Relaxed structures from a DFT study of Mn at the coincidence interface of Rh(111) with two sheets of graphene

They can include metastable forms and reference structures, such as a clean host or a free molecule. Learned potentials proposed many of the starting structures, and made any amorphous part.

A periodic cell (MnRh107, net moment 2.2 μB), relaxed in r2SCAN+rVV10:
108
Lattice="11.362 0 0 0 11.362 0 0 0 11.362" pbc="T T T"
Rh 3.794 0 0
Mn 7.574 -0.001 0
Rh 11.354 -0.001 0
Rh 1.893 1.893 0
Rh 5.684 1.89 0
Rh 9.464 1.89 0
Rh 0.005 3.793 0
Rh 3.781 3.793 0
Rh 7.574 3.779 0
Rh 1.893 5.681 0
Rh 5.681 5.681 0
Rh 9.467 5.681 0
Rh 0.005 7.568 0
Rh 3.781 7.568 0
Rh 7.574 7.582 0
Rh 1.893 9.468 0
Rh 5.684 9.472 0
Rh 9.464 9.471 0
Rh 1.893 0 1.893
Rh 5.684 0 1.89
Rh 9.465 0 1.89
Rh 3.789 1.893 1.893
Rh 7.574 1.89 1.89
Rh 11.36 1.893 1.894
Rh 1.893 3.787 1.896
Rh 5.681 3.785 1.894
Rh 9.467 3.785 1.893
Rh 0 5.681 1.896
Rh 3.787 5.68 1.896
Rh 7.574 5.681 1.893
Rh 1.893 7.574 1.896
Rh 5.681 7.576 1.894
Rh 9.468 7.576 1.894
Rh 3.788 9.468 1.894
Rh 7.574 9.471 1.89
Rh 11.36 9.468 1.894
Rh 0.005 0 3.793
Rh 3.781 0 3.793
Rh 7.574 0 3.78
Rh 1.893 1.895 3.788
Rh 5.681 1.893 3.786
Rh 9.467 1.893 3.786
Rh 3.788 3.786 3.786
Rh 7.574 3.793 3.793
Rh 11.36 3.785 3.786
Rh 1.893 5.681 3.789
Rh 5.678 5.681 3.787
Rh 9.47 5.68 3.788
Rh 3.788 7.576 3.786
Rh 7.574 7.568 3.793
Rh 11.36 7.576 3.786
Rh 1.893 9.466 3.788
Rh 5.681 9.468 3.786
Rh 9.468 9.468 3.786
Rh 1.893 0 5.681
Rh 5.681 -0.001 5.681
Rh 9.467 0 5.681
Rh 0 1.896 5.681
Rh 3.787 1.895 5.681
Rh 7.574 1.893 5.681
Rh 1.893 3.788 5.681
Rh 5.678 3.787 5.681
Rh 9.47 3.787 5.681
Rh 0.001 5.68 5.681
Rh 3.786 5.681 5.681
Rh 7.574 5.681 5.681
Rh 1.893 7.573 5.681
Rh 5.678 7.574 5.681
Rh 9.47 7.574 5.681
Rh -0.001 9.466 5.681
Rh 3.787 9.466 5.681
Rh 7.574 9.468 5.681
Rh 0.005 0 7.569
Rh 3.781 0 7.569
Rh 7.574 0 7.582
Rh 1.893 1.895 7.575
Rh 5.681 1.893 7.576
Rh 9.467 1.893 7.576
Rh 3.788 3.786 7.576
Rh 7.574 3.793 7.569
Rh 11.36 3.786 7.576
Rh 1.893 5.681 7.574
Rh 5.678 5.681 7.574
Rh 9.47 5.68 7.575
Rh 3.788 7.576 7.576
Rh 7.574 7.568 7.569
Rh 11.36 7.575 7.576
Rh 1.893 9.466 7.575
Rh 5.681 9.468 7.576
Rh 9.468 9.468 7.576
Rh 1.893 -0.001 9.469
Rh 5.684 0 9.472
Rh 9.464 0 9.472
Rh 3.788 1.893 9.468
Rh 7.574 1.89 9.472
Rh 11.36 1.893 9.468
Rh 1.893 3.787 9.466
Rh 5.68 3.786 9.468
Rh 9.468 3.785 9.468
Rh -0.001 5.681 9.466
Rh 3.787 5.681 9.466
Rh 7.574 5.681 9.469
Rh 1.893 7.574 9.466
Rh 5.681 7.576 9.469
Rh 9.468 7.576 9.468
Rh 3.788 9.468 9.468
Rh 7.574 9.471 9.472
Rh 11.36 9.468 9.469

A periodic cell (MnRh108, net moment 1.8 μB), relaxed in r2SCAN+rVV10:
109
Lattice="11.362 0 0 0 11.362 0 0 0 11.362" pbc="T T T"
Rh 0.008 0.014 0.002
Rh 3.777 0.016 0.001
Rh 0.007 3.784 0
Rh 3.776 3.783 0.002
Mn 1.893 1.899 1.885
Rh 4.119 1.899 1.887
Rh 7.573 1.899 1.885
Rh 11.028 1.9 1.885
Rh 5.718 3.845 1.886
Rh 9.43 3.845 1.886
Rh 1.891 4.125 1.886
Rh 3.837 5.724 1.885
Rh 7.573 5.696 1.885
Rh 11.309 5.726 1.887
Rh 1.893 7.58 1.885
Rh 5.689 7.58 1.885
Rh 9.458 7.581 1.886
Rh 3.837 9.435 1.885
Rh 11.309 9.437 1.887
Rh 7.573 9.464 1.886
Rh 1.893 11.035 1.886
Rh 5.717 11.316 1.886
Rh 9.429 11.316 1.885
Rh 0.009 0.016 3.769
Rh 3.777 0.015 3.771
Rh 5.718 1.899 3.831
Rh 9.43 1.899 3.831
Rh 0.008 3.783 3.77
Rh 3.776 3.785 3.769
Rh 7.574 3.806 3.792
Rh 1.892 5.724 3.831
Rh 5.689 5.696 3.79
Rh 9.459 5.696 3.79
Rh 3.799 7.58 3.792
Rh 7.574 7.58 3.778
Rh 11.348 7.58 3.792
Rh 1.892 9.436 3.831
Rh 5.688 9.464 3.79
Rh 9.458 9.465 3.79
Rh 7.574 11.355 3.792
Rh 1.893 1.9 4.112
Rh 3.838 1.899 5.71
Rh 7.574 1.899 5.683
Rh 11.309 1.9 5.711
Rh 1.893 3.845 5.711
Rh 5.688 3.803 5.681
Rh 9.458 3.803 5.682
Rh 3.796 5.696 5.682
Rh 7.573 5.691 5.677
Rh 11.349 5.696 5.682
Rh 1.892 7.58 5.683
Rh 5.684 7.58 5.677
Rh 9.463 7.581 5.677
Rh 3.796 9.465 5.682
Rh 7.573 9.47 5.677
Rh 11.35 9.465 5.682
Rh 1.892 11.316 5.71
Rh 5.688 11.358 5.682
Rh 9.458 11.358 5.682
Rh 7.573 0.005 7.566
Rh 1.893 1.899 7.567
Rh 5.689 1.9 7.567
Rh 9.458 1.899 7.566
Rh 3.799 3.805 7.567
Rh 7.574 3.793 7.567
Rh 11.348 3.806 7.566
Rh 1.893 5.696 7.566
Rh 5.683 5.691 7.567
Rh 9.463 5.691 7.567
Rh -0.001 7.581 7.566
Rh 3.786 7.58 7.567
Rh 7.573 7.58 7.567
Rh 1.892 9.465 7.567
Rh 5.684 9.47 7.566
Rh 9.463 9.47 7.566
Rh 3.799 11.355 7.567
Rh 11.348 11.355 7.566
Rh 3.838 1.899 9.422
Rh 11.309 1.9 9.422
Rh 1.892 3.845 9.423
Rh 1.892 11.316 9.422
Rh 7.573 1.9 9.45
Rh 5.689 3.803 9.451
Rh 9.458 3.803 9.451
Rh 3.797 5.696 9.452
Rh 7.573 5.691 9.457
Rh 11.351 5.696 9.451
Rh 1.893 7.581 9.45
Rh 5.684 7.58 9.456
Rh 9.463 7.581 9.456
Rh 3.797 9.465 9.451
Rh 7.573 9.47 9.457
Rh 11.35 9.465 9.451
Rh 5.689 11.357 9.451
Rh 9.458 11.357 9.452
Rh 1.891 1.899 11.021
Rh 5.717 1.9 11.302
Rh 9.429 1.9 11.302
Rh 7.573 3.806 11.341
Rh 1.893 5.725 11.303
Rh 5.688 5.695 11.343
Rh 9.459 5.696 11.344
Rh 3.799 7.581 11.341
Rh 11.348 7.581 11.341
Rh 1.893 9.437 11.302
Rh 5.688 9.465 11.343
Rh 9.458 9.466 11.344
Rh 7.573 11.355 11.341
Rh 7.573 7.581 11.355

A periodic cell (C64MnRh90, net moment 2 μB), relaxed in r2SCAN+rVV10 with the first 45 atoms held:
155
Lattice="9.3746 2.3196 0 -6.6962 6.9589 0 0 0 22.1977" pbc="T T T"
C -3.356 3.497 15.655
C 5.347 3.485 15.655
C 4 3.873 15.656
C 6.356 4.457 15.656
C 3.663 5.233 15.655
C 4.673 6.205 15.656
C 5.68 2.144 15.91
C 3.005 2.914 15.913
C 7.684 4.075 15.913
C -2.361 4.456 15.91
C 2.336 5.615 15.91
C 4.34 7.546 15.913
C 4.676 1.186 16.094
C 3.344 1.572 16.113
C 7.012 1.767 16.105
C -0.698 2.72 16.113
C 8.012 2.727 16.094
C 1.674 3.304 16.094
C -1.03 4.066 16.094
C 1.343 4.65 16.105
C -2.7 5.798 16.105
C -4.032 6.185 16.094
C 2.008 6.963 16.094
C 3.008 7.923 16.113
C 2.346 0.584 16.37
C 0.992 0.979 16.419
C 0.657 2.349 16.37
C 9.347 2.323 16.37
C -0.012 5.023 16.354
C -0.347 6.391 16.391
C -1.7 6.785 16.354
C 0.67 7.366 16.354
Rh 0.968 2.531 18.628
Rh 9.034 2.502 18.628
Rh -0.329 4.842 18.623
Rh -4.348 7.182 18.628
Rh -1.699 7.15 18.623
Rh 0.985 7.182 18.623
Rh -1.703 2.513 18.7
Rh 3.668 2.546 18.7
Rh 6.334 2.536 18.697
Rh -3.027 4.827 18.697
Rh 5.01 4.845 18.724
Rh 2.348 4.853 18.697
Rh 3.69 7.157 18.7
Rh 0.991 0.978 0.811
Rh 3.676 0.976 0.802
Rh -3.024 3.296 0.81
Rh -0.349 3.304 0.803
Rh 2.331 3.3 0.806
Rh 5.007 3.297 0.81
Rh 7.686 3.297 0.806
Rh -4.364 5.616 0.806
Rh -1.687 5.618 0.8
Rh 0.99 5.617 0.8
Rh 3.67 5.62 0.809
Rh -0.347 7.936 0.8
Rh 2.326 7.933 0.803
Rh -1.691 2.525 2.998
Rh 0.989 2.521 3.005
Rh 3.67 2.527 2.998
Rh 6.354 2.522 2.998
Rh 9.03 2.526 3.004
Rh -0.35 4.843 2.999
Rh 2.324 4.841 2.998
Rh 5.008 4.845 2.995
Rh -3.028 4.851 2.998
Rh -4.369 7.168 3.004
Rh -1.689 7.167 2.999
Rh 0.993 7.164 2.999
Rh 3.67 7.162 2.998
Rh -0.349 1.752 5.197
Rh 2.329 1.752 5.198
Rh 5.008 1.753 5.2
Rh -1.69 4.072 5.2
Rh 0.99 4.065 5.199
Rh 3.669 4.076 5.199
Rh 6.343 4.07 5.198
Rh -5.706 6.392 5.197
Rh -3.035 6.395 5.199
Rh -0.349 6.392 5.2
Rh 2.329 6.391 5.199
Rh 5.011 6.39 5.198
Rh 0.997 8.716 5.199
Mn 0.99 0.978 7.375
Rh 3.659 0.972 7.365
Rh -3.024 3.291 7.364
Rh -0.34 3.293 7.365
Rh 2.332 3.286 7.365
Rh 4.999 3.298 7.364
Rh 7.695 3.309 7.366
Rh -4.38 5.622 7.365
Rh -1.697 5.625 7.366
Rh 0.988 5.607 7.366
Rh 3.672 5.626 7.363
Rh -0.339 7.941 7.366
Rh 2.329 7.949 7.365
Rh -1.678 2.523 9.515
Rh 0.987 2.515 9.505
Rh 3.66 2.515 9.514
Rh 6.353 2.523 9.511
Rh 9.033 2.526 9.505
Rh -0.362 4.848 9.509
Rh 2.323 4.837 9.511
Rh 5.007 4.843 9.525
Rh -3.031 4.851 9.511
Rh -4.375 7.168 9.505
Rh -1.68 7.171 9.509
Rh 0.991 7.15 9.509
Rh 3.662 7.173 9.515
C -3.35 3.5 12.539
C 5.352 3.494 12.541
C 5.017 4.851 12.473
C 3.674 5.239 12.538
C -1.678 1.757 12.627
C 4.347 2.528 12.616
C 3.007 2.917 12.627
C -2.011 3.112 12.615
C 6.691 3.108 12.615
C 2.671 4.273 12.612
C -3.685 4.852 12.612
C -5.027 5.239 12.625
C 3.34 6.592 12.612
C -0.006 0.018 12.719
C 2.339 0.598 12.72
C 4.682 1.178 12.741
C -0.341 1.372 12.707
C 7.024 1.758 12.74
C 2.004 1.952 12.706
C 0.665 2.339 12.719
C -1.009 4.078 12.739
C 1.335 4.659 12.738
C -2.682 5.816 12.74
C -5.362 6.59 12.706
C 2.003 6.977 12.738
C 0.33 3.692 12.753
C -1.344 5.43 12.799
C 1 6.011 12.798
C -3.018 7.169 12.754
C -0.676 7.75 12.8
C 1.668 8.33 12.753
C -0.34 6.397 12.852
Rh -0.34 1.749 20.843
Rh 2.324 1.747 20.843
Rh 5.011 1.74 20.833
Rh -1.678 4.08 20.833
Rh 0.986 4.06 20.823
Rh 3.662 4.066 20.844
Rh 6.358 4.067 20.844
Rh -5.706 6.401 20.843
Rh -3.034 6.402 20.824
Rh -0.348 6.392 20.824
Rh 2.319 6.396 20.833
Rh 5.008 6.402 20.844
Rh 1.005 8.712 20.824

A periodic cell (C64MnRh90, net moment 2.2 μB), relaxed in r2SCAN+rVV10 with the first 45 atoms held:
155
Lattice="9.3746 2.3196 0 -6.6962 6.9589 0 0 0 22.1977" pbc="T T T"
C -3.356 3.497 15.655
C 5.347 3.485 15.655
C 4 3.873 15.656
C 6.356 4.457 15.656
C 3.663 5.233 15.655
C 4.673 6.205 15.656
C 5.68 2.144 15.91
C 3.005 2.914 15.913
C 7.684 4.075 15.913
C -2.361 4.456 15.91
C 2.336 5.615 15.91
C 4.34 7.546 15.913
C 4.676 1.186 16.094
C 3.344 1.572 16.113
C 7.012 1.767 16.105
C -0.698 2.72 16.113
C 8.012 2.727 16.094
C 1.674 3.304 16.094
C -1.03 4.066 16.094
C 1.343 4.65 16.105
C -2.7 5.798 16.105
C -4.032 6.185 16.094
C 2.008 6.963 16.094
C 3.008 7.923 16.113
C 2.346 0.584 16.37
C 0.992 0.979 16.419
C 0.657 2.349 16.37
C 9.347 2.323 16.37
C -0.012 5.023 16.354
C -0.347 6.391 16.391
C -1.7 6.785 16.354
C 0.67 7.366 16.354
Rh 0.968 2.531 18.628
Rh 9.034 2.502 18.628
Rh -0.329 4.842 18.623
Rh -4.348 7.182 18.628
Rh -1.699 7.15 18.623
Rh 0.985 7.182 18.623
Rh -1.703 2.513 18.7
Rh 3.668 2.546 18.7
Rh 6.334 2.536 18.697
Rh -3.027 4.827 18.697
Rh 5.01 4.845 18.724
Rh 2.348 4.853 18.697
Rh 3.69 7.157 18.7
Rh 0.991 0.98 0.806
Rh 3.678 0.979 0.803
Rh -3.032 3.297 0.811
Rh -0.35 3.304 0.803
Rh 2.333 3.3 0.81
Rh 5.011 3.299 0.803
Rh 7.687 3.298 0.808
Rh -4.365 5.621 0.812
Rh -1.683 5.617 0.804
Rh 0.993 5.618 0.797
Rh 3.67 5.617 0.803
Rh -0.346 7.938 0.8
Rh 2.327 7.933 0.805
Rh -1.682 2.523 3.003
Rh 0.992 2.525 3.004
Rh 3.666 2.528 3.003
Rh 6.351 2.524 2.999
Rh 9.03 2.527 3.005
Rh -3.025 4.85 2.997
Rh -0.353 4.848 2.993
Rh 2.327 4.843 2.999
Rh 5.014 4.848 2.992
Rh -4.367 7.163 2.999
Rh -1.689 7.171 2.998
Rh 0.994 7.164 2.999
Rh 3.67 7.165 3.002
Rh -0.341 1.759 5.201
Rh 2.331 1.758 5.197
Rh 5 1.76 5.2
Rh -1.69 4.072 5.197
Rh 0.992 4.077 5.194
Rh 3.67 4.074 5.196
Rh 6.348 4.074 5.201
Rh -5.704 6.392 5.201
Rh -3.023 6.392 5.197
Rh -0.348 6.394 5.199
Rh 2.332 6.384 5.2
Rh 5.01 6.395 5.198
Rh 0.99 8.712 5.199
Rh 0.991 0.992 7.363
Rh 3.658 0.986 7.364
Rh -3.036 3.297 7.364
Rh -0.339 3.309 7.363
Mn 2.331 3.299 7.378
Rh 5 3.296 7.37
Rh 7.699 3.303 7.365
Rh -4.365 5.628 7.361
Rh -1.683 5.613 7.36
Rh 1.003 5.613 7.368
Rh 3.673 5.607 7.369
Rh -0.355 7.949 7.366
Rh 2.327 7.93 7.364
Rh -1.687 2.53 9.513
Rh 0.988 2.528 9.504
Rh 3.663 2.523 9.51
Rh 6.363 2.527 9.515
Rh 9.032 2.514 9.512
Rh -0.346 4.844 9.507
Rh 2.326 4.833 9.509
Rh 5.002 4.839 9.529
Rh -3.029 4.855 9.509
Rh -4.367 7.179 9.51
Rh -1.685 7.166 9.505
Rh 0.985 7.162 9.508
Rh 3.669 7.167 9.514
C -3.32 3.515 12.542
C 5.382 3.508 12.546
C 5.047 4.865 12.475
C 3.705 5.254 12.535
C -1.648 1.772 12.629
C 4.378 2.543 12.62
C 3.038 2.932 12.623
C -1.981 3.127 12.617
C 6.721 3.123 12.62
C 2.701 4.287 12.607
C -3.655 4.867 12.613
C -4.997 5.254 12.622
C 3.371 6.607 12.605
C 0.024 0.033 12.713
C 2.37 0.612 12.714
C 4.713 1.193 12.745
C -0.31 1.387 12.704
C 7.054 1.773 12.744
C 2.035 1.966 12.701
C 0.695 2.353 12.714
C 0.361 3.707 12.749
C -0.979 4.093 12.74
C 1.365 4.674 12.733
C -2.652 5.831 12.742
C -5.332 6.604 12.7
C 2.033 6.992 12.731
C 1.698 8.345 12.749
C -1.314 5.445 12.801
C 1.03 6.026 12.793
C -2.987 7.184 12.753
C -0.645 7.765 12.804
C -0.309 6.412 12.852
Rh -0.339 1.75 20.843
Rh 2.325 1.747 20.843
Rh 5.011 1.739 20.832
Rh -1.679 4.08 20.835
Rh 0.986 4.059 20.824
Rh 3.661 4.065 20.842
Rh 6.361 4.069 20.843
Rh -5.706 6.401 20.844
Rh -3.033 6.401 20.825
Rh -0.349 6.392 20.825
Rh 2.318 6.398 20.833
Rh 5.008 6.407 20.844
Rh 1.006 8.713 20.824

A periodic cell (C64MnRh90, net moment 2.1 μB), relaxed in r2SCAN+rVV10 with the first 45 atoms held:
155
Lattice="9.3746 2.3196 0 -6.6962 6.9589 0 0 0 22.1977" pbc="T T T"
C -3.356 3.497 15.655
C 5.347 3.485 15.655
C 4 3.873 15.656
C 6.356 4.457 15.656
C 3.663 5.233 15.655
C 4.673 6.205 15.656
C 5.68 2.144 15.91
C 3.005 2.914 15.913
C 7.684 4.075 15.913
C -2.361 4.456 15.91
C 2.336 5.615 15.91
C 4.34 7.546 15.913
C 4.676 1.186 16.094
C 3.344 1.572 16.113
C 7.012 1.767 16.105
C -0.698 2.72 16.113
C 8.012 2.727 16.094
C 1.674 3.304 16.094
C -1.03 4.066 16.094
C 1.343 4.65 16.105
C -2.7 5.798 16.105
C -4.032 6.185 16.094
C 2.008 6.963 16.094
C 3.008 7.923 16.113
C 2.346 0.584 16.37
C 0.992 0.979 16.419
C 0.657 2.349 16.37
C 9.347 2.323 16.37
C -0.012 5.023 16.354
C -0.347 6.391 16.391
C -1.7 6.785 16.354
C 0.67 7.366 16.354
Rh 0.968 2.531 18.628
Rh 9.034 2.502 18.628
Rh -0.329 4.842 18.623
Rh -4.348 7.182 18.628
Rh -1.699 7.15 18.623
Rh 0.985 7.182 18.623
Rh -1.703 2.513 18.7
Rh 3.668 2.546 18.7
Rh 6.334 2.536 18.697
Rh -3.027 4.827 18.697
Rh 5.01 4.845 18.724
Rh 2.348 4.853 18.697
Rh 3.69 7.157 18.7
Rh 0.992 0.979 0.807
Rh 3.676 0.978 0.805
Rh -3.029 3.298 0.803
Rh -0.351 3.304 0.808
Rh 2.331 3.298 0.805
Rh 5.011 3.299 0.805
Rh 7.685 3.299 0.806
Rh -4.362 5.614 0.813
Rh -1.687 5.619 0.797
Rh 0.989 5.618 0.797
Rh 3.665 5.612 0.81
Rh -0.348 7.937 0.8
Rh 2.327 7.937 0.81
Rh -1.685 2.524 3.003
Rh 0.987 2.525 3.004
Rh 3.665 2.526 3.003
Rh 6.351 2.523 2.999
Rh 9.028 2.52 2.999
Rh -0.351 4.842 2.998
Rh 2.33 4.846 2.994
Rh 5.011 4.845 2.996
Rh -3.03 4.852 2.994
Rh -4.37 7.17 3.004
Rh -1.689 7.166 2.999
Rh 0.99 7.161 2.997
Rh 3.67 7.167 3.001
Rh -0.352 1.754 5.197
Rh 2.321 1.759 5.201
Rh 5.007 1.754 5.2
Rh -1.689 4.073 5.195
Rh 0.989 4.073 5.194
Rh 3.669 4.074 5.2
Rh 6.353 4.078 5.201
Rh -5.704 6.39 5.199
Rh -3.028 6.393 5.199
Rh -0.349 6.383 5.2
Rh 2.329 6.395 5.197
Rh 5.005 6.39 5.198
Rh 0.987 8.71 5.199
Rh 0.978 0.984 7.361
Rh 3.66 0.987 7.363
Rh -3.022 3.308 7.369
Mn -0.351 3.298 7.375
Rh 2.319 3.292 7.366
Rh 5.017 3.303 7.369
Rh 7.685 3.312 7.367
Rh -4.364 5.612 7.361
Rh -1.682 5.612 7.368
Rh 0.992 5.606 7.366
Rh 3.66 5.616 7.364
Rh -0.355 7.93 7.366
Rh 2.331 7.947 7.358
Rh -1.686 2.531 9.508
Rh 0.976 2.522 9.505
Rh 3.672 2.526 9.517
Rh 6.354 2.514 9.515
Rh 9.027 2.529 9.509
Rh -0.353 4.836 9.503
Rh 2.312 4.831 9.512
Rh 5.003 4.846 9.528
Rh -3.023 4.851 9.514
Rh -4.369 7.167 9.508
Rh -1.694 7.171 9.509
Rh 0.991 7.159 9.504
Rh 3.663 7.164 9.51
C -3.326 3.481 12.541
C 5.377 3.475 12.541
C 5.041 4.832 12.472
C 3.698 5.221 12.536
C -1.654 1.739 12.637
C 4.371 2.509 12.612
C 3.031 2.898 12.621
C -1.987 3.094 12.62
C 6.715 3.089 12.622
C 2.695 4.254 12.609
C -3.661 4.834 12.611
C -5.003 5.22 12.623
C 3.364 6.574 12.611
C -0.317 1.353 12.712
C 2.029 1.933 12.703
C 0.689 2.32 12.719
C -0.985 4.059 12.74
C 1.359 4.641 12.736
C -2.658 5.797 12.738
C -5.338 6.571 12.703
C -6.678 6.958 12.722
C 2.028 6.959 12.739
C -2.993 7.151 12.749
C -4.333 7.538 12.713
C -1.99 8.118 12.739
C 0.352 8.698 12.747
C 0.355 3.674 12.751
C -1.32 5.411 12.798
C 1.024 5.993 12.797
C -0.652 7.732 12.801
C 1.692 8.312 12.757
C -0.316 6.379 12.851
Rh -0.339 1.75 20.843
Rh 2.324 1.746 20.843
Rh 5.01 1.738 20.833
Rh -1.677 4.08 20.833
Rh 0.985 4.061 20.824
Rh 3.661 4.065 20.843
Rh 6.36 4.067 20.842
Rh -5.706 6.399 20.845
Rh -3.037 6.402 20.824
Rh -0.349 6.392 20.824
Rh 2.318 6.399 20.835
Rh 5.003 6.404 20.844
Rh 1.005 8.712 20.825

A periodic cell (C64MnRh90, net moment 2.2 μB), relaxed in r2SCAN+rVV10 with the first 45 atoms held:
155
Lattice="9.3746 2.3196 0 -6.6962 6.9589 0 0 0 22.1977" pbc="T T T"
C -3.356 3.497 15.655
C 5.347 3.485 15.655
C 4 3.873 15.656
C 6.356 4.457 15.656
C 3.663 5.233 15.655
C 4.673 6.205 15.656
C 5.68 2.144 15.91
C 3.005 2.914 15.913
C 7.684 4.075 15.913
C -2.361 4.456 15.91
C 2.336 5.615 15.91
C 4.34 7.546 15.913
C 4.676 1.186 16.094
C 3.344 1.572 16.113
C 7.012 1.767 16.105
C -0.698 2.72 16.113
C 8.012 2.727 16.094
C 1.674 3.304 16.094
C -1.03 4.066 16.094
C 1.343 4.65 16.105
C -2.7 5.798 16.105
C -4.032 6.185 16.094
C 2.008 6.963 16.094
C 3.008 7.923 16.113
C 2.346 0.584 16.37
C 0.992 0.979 16.419
C 0.657 2.349 16.37
C 9.347 2.323 16.37
C -0.012 5.023 16.354
C -0.347 6.391 16.391
C -1.7 6.785 16.354
C 0.67 7.366 16.354
Rh 0.968 2.531 18.628
Rh 9.034 2.502 18.628
Rh -0.329 4.842 18.623
Rh -4.348 7.182 18.628
Rh -1.699 7.15 18.623
Rh 0.985 7.182 18.623
Rh -1.703 2.513 18.7
Rh 3.668 2.546 18.7
Rh 6.334 2.536 18.697
Rh -3.027 4.827 18.697
Rh 5.01 4.845 18.724
Rh 2.348 4.853 18.697
Rh 3.69 7.157 18.7
Rh 0.995 0.976 0.813
Rh 3.677 0.978 0.803
Rh -3.029 3.3 0.803
Rh -0.349 3.304 0.803
Rh 2.332 3.299 0.808
Rh 5.01 3.299 0.805
Rh 7.686 3.303 0.813
Rh -4.365 5.615 0.806
Rh -1.687 5.618 0.802
Rh 0.991 5.616 0.797
Rh 3.671 5.614 0.805
Rh -0.348 7.938 0.798
Rh 2.324 7.93 0.81
Rh -1.686 2.518 2.998
Rh 0.988 2.526 3.003
Rh 3.666 2.524 3.003
Rh 6.349 2.519 2.998
Rh 9.029 2.525 3.002
Rh -3.024 4.85 2.999
Rh -0.352 4.845 2.998
Rh 2.326 4.844 2.999
Rh 5.01 4.845 2.997
Rh -4.371 7.169 2.999
Rh -1.688 7.164 2.998
Rh 0.997 7.165 2.993
Rh 3.675 7.167 3.002
Rh 5.009 1.744 5.2
Rh -0.348 1.752 5.199
Rh 2.33 1.755 5.201
Rh -1.689 4.073 5.195
Rh 0.982 4.078 5.199
Rh 3.67 4.074 5.201
Rh 6.345 4.072 5.2
Rh -5.707 6.389 5.199
Rh -3.025 6.392 5.194
Rh -0.347 6.391 5.195
Rh 2.332 6.391 5.2
Rh 5.017 6.396 5.2
Rh 0.989 8.713 5.196
Rh 0.996 0.973 7.356
Rh 3.678 0.974 7.365
Rh -3.029 3.308 7.37
Rh -0.36 3.303 7.363
Rh 2.324 3.306 7.365
Rh 5.004 3.29 7.369
Rh 7.689 3.308 7.361
Rh -4.359 5.627 7.366
Mn -1.69 5.618 7.375
Rh 0.983 5.611 7.367
Rh 3.681 5.619 7.369
Rh -0.347 7.928 7.366
Rh 2.321 7.937 7.359
Rh -1.688 2.536 9.515
Rh 0.983 2.519 9.507
Rh 3.661 2.524 9.518
Rh 6.359 2.522 9.511
Rh 9.03 2.52 9.505
Rh -0.363 4.847 9.503
Rh 2.327 4.841 9.514
Rh 5.008 4.837 9.532
Rh -3.028 4.858 9.505
Rh -4.359 7.166 9.51
Rh -1.683 7.159 9.5
Rh 0.983 7.152 9.506
Rh 3.662 7.166 9.513
C -3.349 3.499 12.546
C 5.353 3.493 12.54
C 5.018 4.85 12.475
C 3.675 5.239 12.537
C -1.677 1.757 12.629
C 4.348 2.527 12.613
C 3.008 2.916 12.621
C -2.01 3.112 12.617
C 6.692 3.107 12.617
C 2.671 4.272 12.608
C -3.684 4.851 12.621
C -5.026 5.238 12.63
C 3.341 6.592 12.613
C -0.005 0.017 12.718
C 2.34 0.597 12.718
C 4.683 1.177 12.742
C -0.34 1.371 12.705
C 7.025 1.757 12.743
C 2.005 1.951 12.701
C 0.666 2.338 12.713
C 0.331 3.692 12.748
C -1.008 4.077 12.739
C 1.336 4.659 12.735
C -2.682 5.815 12.745
C -5.361 6.589 12.706
C 2.004 6.977 12.739
C -1.343 5.429 12.8
C 1.001 6.011 12.797
C -3.017 7.168 12.755
C -0.675 7.75 12.802
C 1.668 8.329 12.754
C -0.339 6.397 12.852
Rh -0.338 1.748 20.845
Rh 2.323 1.746 20.843
Rh 5.01 1.738 20.833
Rh -1.675 4.081 20.833
Rh 0.986 4.06 20.823
Rh 3.661 4.064 20.842
Rh 6.362 4.066 20.843
Rh -5.71 6.401 20.845
Rh -3.035 6.402 20.825
Rh -0.348 6.393 20.824
Rh 2.318 6.398 20.833
Rh 5.007 6.404 20.842
Rh 1.006 8.715 20.826
